Formula, System, Method, Length of lattice vector a [Å], Length of lattice vector c [Å], ρ [g/cm³], Mean distance to the closest neighbouring atom [Å], Shortest B nearest-neighbour distance [Å], Maximum first-shell bond length around boron [Å], expt.
w-BAs, "biaxial ε∥ = +2%, (0001) plane", DFT-PBE, 3.457, 5.595, 4.917, 2.104, 2.104, 2.113, "unstrained BAs (zincblende, F-43m): density 5.22 g/cm³ (300 K)"